{"formula": "4H-silicon carbide", "case": "interstitial iridium, 4H polytype, charge 0, spin 1/2, about C1 symmetry, nucleus: Si with 3 C at 1.81 to 2.03 Å and 1 Ir at 2.14 Å, 2.87 Å from the atom with the most spin", "xc": "r2SCAN on HSE06 geometries", "remark": "the isotropic part lacks core polarization", "²⁹Si isotropic hyperfine coupling constant [MHz]": -75.6, "²⁹Si dipolar hyperfine coupling T (A∥ = a_iso + 2T) [MHz]": -3.97}